Relaxed structures from a DFT study of these cases:
- solid Sn(S2CNEt2)4; molecular crystal
- gaseous Sn(S2CNEt2)4

They can include metastable forms, forms that only their symmetry keeps from distorting, and reference structures, such as a clean host or a free molecule. Many lattices were held, and may come from another functional.

The crystal (SnC20H40N4S8), relaxed in rev-vdW-DF2 with the lattice free:
{"group": "C2/c", "cell": {"a": 16.074, "b": 15.33, "c": 13.797, "beta": 118.02}, "sites": [["C", "8f", 0.0586, 0.3004, 0.1046], ["C", "8f", 0.0819, 0.3931, 0.1498], ["C", "8f", 0.0835, 0.2855, 0.5785], ["C", "8f", 0.0975, 0.2604, 0.4115], ["C", "8f", 0.0982, 0.1624, 0.3927], ["C", "8f", 0.1389, 0.1098, 0.9457], ["C", "8f", 0.1674, 0.4908, 0.4738], ["C", "8f", 0.1709, 0.0098, 0.0986], ["C", "8f", 0.1727, 0.0568, 0.1967], ["C", "8f", 0.1976, 0.4313, 0.9287], ["H", "8f", 0.0267, 0.1356, 0.3449], ["H", "8f", 0.046, 0.4107, 0.1982], ["H", "8f", 0.0616, 0.4408, 0.0828], ["H", "8f", 0.067, 0.2963, 0.333], ["H", "8f", 0.081, 0.2532, 0.1727], ["H", "8f", 0.0906, 0.4923, 0.4424], ["H", "8f", 0.0969, 0.2844, 0.0587], ["H", "8f", 0.0998, 0.0148, 0.5439], ["H", "8f", 0.1207, 0.1101, 0.1685], ["H", "8f", 0.1326, 0.1289, 0.4722], ["H", "8f", 0.1386, 0.1489, 0.3484], ["H", "8f", 0.1544, 0.0105, 0.2448], ["H", "8f", 0.1586, 0.3985, 0.2036], ["H", "8f", 0.1617, 0.4313, 0.8381], ["H", "8f", 0.1702, 0.2836, 0.4616], ["H", "8f", 0.1799, 0.3693, 0.9545], ["H", "8f", 0.1859, 0.4287, 0.4484], ["H", "8f", 0.2017, 0.4924, 0.5641], ["H", "8f", 0.2186, 0.047, 0.6255], ["H", "8f", 0.2424, 0.0853, 0.2501], ["N", "8f", 0.0427, 0.2851, 0.4676], ["N", "8f", 0.2005, 0.0666, 0.0343], ["S", "8f", 0.0181, 0.3354, 0.6372], ["S", "8f", 0.0192, 0.1009, 0.9017], ["S", "8f", 0.1768, 0.1744, 0.8699], ["S", "8f", 0.1921, 0.2456, 0.659], ["Sn", "4e", 0, 0.2112, 0.75]]}

A free molecule (20 C, 40 H, 4 N, 8 S and 1 Sn atoms), relaxed in rev-vdW-DF2:
73
pbc="F F F"
H -5.118 -1.694 4.533
H -4.227 -2.92 3.597
H -4.229 -1.211 3.06
H 0.121 -4.413 5.288
H -0.717 -3.143 6.216
H 0.65 -2.716 5.151
H 5.052 1.716 -4.599
H 4.514 2.825 -3.312
H 3.466 1.463 -3.816
H 6.403 2.256 1.172
H 6.916 1.093 -0.077
H 5.713 0.611 1.15
H -1.499 -4.909 -4.042
H -1.165 -3.183 -3.744
H -2.848 -3.75 -3.935
H -5.41 -3.609 0.328
H -3.847 -3.175 1.069
H -4.037 -4.742 0.228
H -2.212 6.136 0.367
H -2.419 5.492 -1.282
H -2.49 4.391 0.124
H 1.686 4.841 -4.016
H 2.183 3.725 -2.716
H 1.89 5.452 -2.354
H -2.97 -0.536 5.11
H -2.931 -2.234 5.667
H -0.675 -3.378 3.132
H -2.044 -3.854 4.165
H 5.14 -0.182 -2.961
H 6.203 1.152 -2.426
H 4.066 2.257 0.227
H 5.255 2.793 -0.986
H -2.609 -5.094 -1.794
H -0.938 -4.513 -1.623
H -4.179 -1.951 -1.102
H -4.356 -3.497 -1.96
H 0.025 5.949 -0.766
H -0.069 4.846 0.625
H -0.246 3.414 -3.281
H -0.563 5.124 -2.911
S -1.853 0.723 3.182
S 2.867 -1.058 -2.179
S 0.414 -1.158 2.597
S 2.81 0.092 0.596
S -2.222 -0.791 0.065
S 0.104 -2.247 -1.117
S 0.407 1.391 -1.862
S -0.352 2.329 0.872
C -1.152 -0.795 3.325
C 3.452 0.034 -1.047
C -1.601 -2.135 -0.817
C -0.03 2.675 -0.798
N -1.728 -1.807 4.023
N 4.458 0.904 -1.319
N -2.43 -3.085 -1.288
N -0.14 3.935 -1.257
C -4.209 -1.872 3.939
C -0.227 -3.369 5.257
C 4.506 1.774 -3.644
C 6.057 1.441 0.517
C -1.859 -4.006 -3.526
C -4.318 -3.677 0.212
C -1.993 5.28 -0.289
C 1.55 4.592 -2.952
C -2.966 -1.583 4.777
C -1.185 -3.169 4.083
C 5.156 0.859 -2.609
C 4.923 1.932 -0.381
C -1.931 -4.256 -2.021
C -3.884 -3.01 -1.092
C -0.485 5.055 -0.372
C 0.085 4.266 -2.67
Sn 0.291 -0.096 0.288

A free molecule (20 C, 40 H, 4 N, 8 S and 1 Sn atoms), relaxed in rev-vdW-DF2:
73
pbc="F F F"
H 1.475 -3.763 3.167
H 3.023 -4.475 3.708
H 2.975 -3.462 2.236
H 4.659 1.162 2.798
H 4.573 0.114 4.239
H 3.324 1.362 3.965
H 3.266 3.027 -5.375
H 3.851 2.252 -3.878
H 3.659 4.029 -3.955
H -0.18 5.675 -1.285
H -0.531 3.953 -0.965
H -0.542 4.577 -2.642
H -2.33 -5.404 3.226
H -1.339 -3.924 3.358
H -0.559 -5.503 3.063
H 1.275 -5.763 -1.593
H 0.433 -4.211 -1.843
H -0.492 -5.671 -1.391
H -6.354 2.92 0.301
H -6.163 1.642 -0.924
H -5.26 1.547 0.615
H -3.269 2.561 -4.825
H -1.939 2.739 -3.65
H -3.345 3.842 -3.588
H 2.389 -2.487 5.108
H 3.9 -2.168 4.203
H 2.546 0.182 1.912
H 3.763 -1.079 2.125
H 1.149 3.709 -4.201
H 1.384 1.94 -4.104
H 1.952 5.044 -2.44
H 1.924 4.397 -0.789
H -1.665 -5.627 0.794
H -2.494 -4.086 1.106
H 1.604 -4.242 0.381
H 0.7 -5.694 0.857
H -4.841 3.72 -1.541
H -3.955 3.606 -0.004
H -3.397 0.799 -3.028
H -4.825 1.857 -2.994
S -0.029 -1.67 4.856
S 2.09 0.347 -2.2
S 0.339 0.769 3.2
S 1.615 2.094 0.184
S -1.702 -1.669 1.306
S 0.999 -1.807 0.044
S -1.286 0.649 -1.581
S -2.221 1.979 0.919
C 0.952 -0.793 3.83
C 1.8 1.872 -1.567
C -0.385 -2.61 0.73
C -2.441 1.633 -0.758
N 2.223 -1.144 3.519
N 1.688 2.987 -2.328
N -0.432 -3.951 0.767
N -3.493 2.141 -1.424
C 2.558 -3.588 3.248
C 3.972 0.625 3.471
C 3.229 3.067 -4.276
C -0.044 4.65 -1.663
C -1.442 -4.886 2.834
C 0.452 -5.127 -1.235
C -5.632 2.231 -0.161
C -3.029 2.805 -3.78
C 2.818 -2.352 4.105
C 3.126 -0.359 2.667
C 1.79 2.911 -3.79
C 1.445 4.326 -1.775
C -1.587 -4.667 1.33
C 0.658 -4.783 0.238
C -4.476 3.018 -0.774
C -3.734 1.829 -2.841
Sn -0.163 0.369 0.758
